Simulation summary

trigonal In5AlP2As4 (space group P3m1) was studied in PBEsol, where its Voigt–Reuss–Hill shear modulus equals 28.43 GPa, its Young's modulus E in the Hill approximation equals 73.76 GPa, its stiffness matrix element C11 equals 101.2 GPa, its stiffness matrix element C12 equals 45.39 GPa and its stiffness matrix element C13 equals 33.23 GPa. orthorhombic Co2PtNi4 (space group Imm2) was studied in EAM (force field), where its Voigt–Reuss–Hill shear modulus equals 67.93 GPa, its Young's modulus E in the Hill approximation equals 181.6 GPa, its Voigt-Reuss-Hill Poisson ratio ν_VRH equals 0.337, its longitudinal sound speed in the polycrystalline material equals 4.918 km s⁻¹, its shear sound speed (polycrystalline) equals 2.439 km s⁻¹ and its Θ_D (elastic) equals 362.3 K. Within MACE-MPA-0 (machine-learned potential), monoclinic BaSrZr2As4O16 (space group C2/m) is found to have a Voigt–Reuss–Hill shear modulus of 29.76 GPa, a Young's modulus E in the Hill approximation of 74.28 GPa, an ω_max(Γ) of the simulation cell of 890.3 cm^-1, a Voigt-Reuss-Hill Poisson ratio ν_VRH of 0.248, a longitudinal sound speed in the polycrystalline material of 4.677 km s⁻¹ and a shear sound speed (polycrystalline) of 2.707 km s⁻¹. Within PET-OMat-S (machine-learned potential), orthorhombic NiCu6Ru2 (space group Immm) is found to have a Voigt–Reuss–Hill shear modulus of 52.92 GPa, a Young's modulus E in the Hill approximation of 143.8 GPa, an ω_max(Γ) of the simulation cell of 233.8 cm^-1, a mixing enthalpy with respect to I4/mmm NiCu8 and I4/mmm NiRu8 of 205.7 meV atom⁻¹, a Voigt-Reuss-Hill Poisson ratio ν_VRH of 0.358 and a longitudinal sound speed in the polycrystalline material of 4.988 km s⁻¹. Within MACE-MPA-0 (machine-learned potential), La2YScO6 (space group R3) is found to have a Voigt–Reuss–Hill shear modulus of 46.89 GPa, a Young's modulus E in the Hill approximation of 124.3 GPa, an ω_max(Γ) of the simulation cell of 544.7 cm^-1, a mixing enthalpy with respect to R-3 LaYO3 and R-3 LaScO3 of 6.228 meV atom⁻¹, a Voigt-Reuss-Hill Poisson ratio ν_VRH of 0.325 and a longitudinal sound speed in the polycrystalline material of 5.761 km s⁻¹. Within EAM (force field), Fe3Pt2Ni (space group P4/mmm) is found to have a Voigt–Reuss–Hill shear modulus of 37.22 GPa, a Young's modulus E in the Hill approximation of 103.3 GPa, a stiffness matrix element C11 of 271.5 GPa, a stiffness matrix element C12 of 137.9 GPa, a stiffness matrix element C13 of 176.8 GPa and a stiffness matrix element C33 of 158.2 GPa. Within PET-OMat-S (machine-learned potential), monoclinic TaV2N (space group C2/m) is found to have a Voigt–Reuss–Hill shear modulus of 104.2 GPa, a Young's modulus E in the Hill approximation of 271.2 GPa, a Voigt-Reuss-Hill Poisson ratio ν_VRH of 0.301, a longitudinal sound speed in the polycrystalline material of 6.099 km s⁻¹, a shear sound speed (polycrystalline) of 3.253 km s⁻¹ and a Θ_D (elastic) of 466.1 K. Within MACE-MPA-0 (machine-learned potential), orthorhombic FePt2Mn (space group Cmmm) is found to have a Voigt–Reuss–Hill shear modulus of 78.57 GPa, a Young's modulus E in the Hill approximation of 208.5 GPa, a stiffness matrix element C11 of 291.7 GPa, a stiffness matrix element C12 of 135.5 GPa, a stiffness matrix element C13 of 178.1 GPa and a stiffness matrix element C33 of 237.5 GPa. Sr4Ni8GaSiGe2 (space group Pm) was studied in PET-OMat-S (machine-learned potential), where its Voigt–Reuss–Hill shear modulus equals 25.56 GPa, its Young's modulus E in the Hill approximation equals 67.23 GPa, its ω_max(Γ) of the simulation cell equals 364.9 cm^-1, its mixing enthalpy with respect to P21/m Sr2Ni4GaGe and P21/m Sr2Ni4SiGe equals 1.366 meV atom⁻¹, its Voigt-Reuss-Hill Poisson ratio ν_VRH equals 0.315 and its longitudinal sound speed in the polycrystalline material equals 4.059 km s⁻¹. Within PET-OMat-S (machine-learned potential), cubic VMnFeGa (space group F-43m) is found to have a Voigt–Reuss–Hill shear modulus of 94.40 GPa, a Young's modulus E in the Hill approximation of 243.4 GPa, a stiffness matrix element C11 of 281.8 GPa, a stiffness matrix element C12 of 147.9 GPa, a stiffness matrix element C44 of 118.8 GPa and a Voigt-Reuss-Hill Poisson ratio ν_VRH of 0.289. hexagonal Sc3FeGa3Sn2 (space group P-62m) was studied in PET-OMat-S (machine-learned potential), where its Voigt–Reuss–Hill shear modulus equals 36.56 GPa, its Young's modulus E in the Hill approximation equals 94.19 GPa, its stiffness matrix element C11 equals 106.1 GPa, its stiffness matrix element C12 equals 57.02 GPa, its stiffness matrix element C13 equals 54.74 GPa and its stiffness matrix element C33 equals 122.4 GPa. tetragonal Mg2Pt2ZnIn (space group P-4m2) was studied in SevenNet-l3i5 (machine-learned potential), where its Voigt–Reuss–Hill shear modulus equals 4.93 GPa, its Young's modulus E in the Hill approximation equals 14.49 GPa, its mixing enthalpy with respect to F-43m MgPtIn and F-43m MgPtZn equals 11.81 meV atom⁻¹ and its Voigt-Reuss-Hill Poisson ratio ν_VRH equals 0.470. Within PBEsol, triclinic LiCdInTe3 (space group P1) is found to have a Voigt–Reuss–Hill shear modulus of 11.22 GPa, a Young's modulus E in the Hill approximation of 29.85 GPa, a Voigt-Reuss-Hill Poisson ratio ν_VRH of 0.330, a longitudinal sound speed in the polycrystalline material of 2.919 km s⁻¹, a shear sound speed (polycrystalline) of 1.470 km s⁻¹ and a Θ_D (elastic) of 153.2 K. trigonal Pb2CdSe2Te (space group P-3m1) was studied in MACE-MPA-0 (machine-learned potential), where its Voigt–Reuss–Hill shear modulus equals 15.31 GPa, its Young's modulus E in the Hill approximation equals 41.35 GPa, its stiffness matrix element C11 equals 62.41 GPa, its stiffness matrix element C12 equals 39.93 GPa, its stiffness matrix element C13 equals 36.24 GPa and its stiffness matrix element C33 equals 64.86 GPa. Within PBEsol, tetragonal LaAgO (space group P4/nmm) is found to have a Voigt–Reuss–Hill shear modulus of 23.32 GPa, a Young's modulus E in the Hill approximation of 62.70 GPa, a stiffness matrix element C11 of 112.5 GPa, a stiffness matrix element C12 of 46.62 GPa, a stiffness matrix element C13 of 48.42 GPa and a stiffness matrix element C33 of 94.07 GPa. Within EAM (force field), Fe4CoAl2 (space group R-3m) is found to have a Voigt–Reuss–Hill shear modulus of 65.54 GPa, a Young's modulus E in the Hill approximation of 169.5 GPa, a stiffness matrix element C11 of 249.3 GPa, a stiffness matrix element C12 of 96.14 GPa, a stiffness matrix element C13 of 74.17 GPa and a stiffness matrix element C33 of 243.8 GPa.